Ir<sub>2</sub>RuLa<sub>6</sub>Cl<sub>3</sub> (space group C2/m) | r²SCAN+rVV10 | resistivity–mean free path product along the worst axis: 362 ×10⁻¹⁶ Ω m²
CuRhLaCa (space group Amm2) | r²SCAN | resistivity–mean free path product along the worst axis: 26.7 ×10⁻¹⁶ Ω m²
GaCu<sub>3</sub>Pt<sub>4</sub> (space group I4/mmm) | r²SCAN | resistivity–mean free path product along the worst axis: 11.7 ×10⁻¹⁶ Ω m²
Au<sub>2</sub>Pd<sub>6</sub>Ti (space group Fmmm) | r²SCAN | resistivity–mean free path product along the worst axis: 15.6 ×10⁻¹⁶ Ω m²